DFT results

Within B2GP-PLYP-D3(BJ)//ωB97X-D3(BJ), the gas-phase dissociative ionization e⁻ + Hmmp → CH3OCHC(CH3)2OH⁺ + H + 2 e⁻ (parent molecule: 1-methoxy-2-methyl-2-propanol) (remark: this method's mean absolute error is over its lab check's limit) is found to have a 0 K thermochemical limit for the reaction of 10.27 eV.
Within HSE06 on r²SCAN geometries, an O atom (bonded to 1 In, 1 Ga and 2 Zn; 3.17 Å from the defect) at interstitial H (charge +1; as a hydroxyl; nearest metals Ga at 2.5 Å, Zn at 2.6 Å, In at 2.7 Å, Zn at 2.8 Å and In at 3.0 Å) in amorphous 2:1:1 indium-gallium-zinc oxide (remark: such values missed their lab check; a learned potential made the glass; includes a lasting rearrangement of the glass; the sign means little, as η is near 1) is found to have a NQCC C_Q for ¹⁷O of -3.28 MHz.
Within optB88-vdW//rev-vdW-DF2, the reaction CHNH* → HCN* + H* on Si-terminated TaSi2(10-12) (remark: not checked against measurements) is found to have a reaction energy at infinite separation of the adsorbed species of -0.08 eV.
Cu(hfac)2 adsorbed on Al-terminated θ-CuAl2(001) precovered with 1.6 CH3CH(CH2)CH3 per nm² (1.83 nm² cell, hfac: hexafluoroacetylacetonate) was studied in optB88-vdW//rev-vdW-DF2 (remark: the same calculation in rev-vdW-DF2 missed its lab check on clean surfaces; the surface itself rearranges; an adsorbed state may be short-lived; it may split as it lands; the layer has a lower arrangement that the search missed), where its adsorption energy, with more negative values meaning stronger binding equals -6.69 eV and its ΔE_ads relative to the clean surface (positive = weaker adsorption) equals -0.09 eV.
CH3CH(CH3)CH(CH3)CH3 on the Ru/Si-terminated CsCl-type RuSi(110) surface was studied in RPBE//rev-vdW-DF2 (remark: the same calculation in rev-vdW-DF2 missed its lab check), where its adsorption energy, with more negative values meaning stronger binding equals 0.39 eV and its E_f (vs. CH4(g), H2(g)) equals 4.46 eV.
Within r²SCAN+rVV10, one H2O molecule in amorphous HfO2 network (at one cell's lowest site, centred 2.45 Å from the nearest atom of the undisturbed glass, closest contact H to O 1.56 Å, at rest) (remark: a learned potential made the glass; for the intact gas, which may also react with the glass) is found to have an ω_harm of the guest (7th highest mode, fixed host) of 390 1/cm, an ω_harm of the guest (8th highest mode, fixed host) of 330 1/cm and an ω_harm of the guest (9th highest mode, fixed host) of 260 1/cm.
CoSi2 (cobalt disilicide) [Fm-3m] (fluorite-type structure, in tension along [100], other stresses relaxed) was studied in DFT (r2SCAN) (remark: run without spin, though a magnetic state lies lower at the highest stress; past the first instability in r2SCAN), where its lateral strain in the [010] direction at 30% elongation equals -7.7 %, its lateral strain in the [010] direction at 32.5% elongation equals -8.0 %, its lateral strain in the [010] direction at 35% elongation equals -8.3 %, its lateral strain in the [010] direction at 37.5% elongation equals -8.6 %, its lateral strain in the [010] direction at 40% elongation equals -8.8 % and its lateral strain in the [010] direction at 42.5% elongation equals -9.0 %.
the Σ83 (119)[1-10] symmetric tilt grain boundary in fcc Au was studied in r²SCAN + Landauer transport (remark: this method missed its lab check; may include another fault beside the boundary; a lower structure may exist; may depend on the cell's size), where its specific resistance equals 0.144 fΩ m², its mean reflection coefficient for electrons equals 11.2 % and its areal Landauer conductance equals 0.7767 ×10¹⁵ S/m².